Simulation summary

1. ordered ZrSeTe0.75S0.25, 2D sheet: HSEsol (remark: doubtful: it includes the strain energy of another functional's geometry) mixing energy relative to isostructural ZrSeTe and ZrSeS sheets 0.685 meV per atom